First-principles data

Task: estimate the the Wannier-Mott model (on r2SCAN's masses and permittivity) result for cubic BaSnO3 [Pm-3m] (remark: by the Wannier-Mott model).
Answer: calculated binding energy of the exciton that the optical gap counts 0.11 eV

Q: What does the Wannier-Mott model (on r2SCAN's masses and permittivity) give for Sn3GeO8 [Immm] (remark: by the Wannier-Mott model)?
A: The calculated binding energy of the exciton that the optical gap counts is 0.15 eV.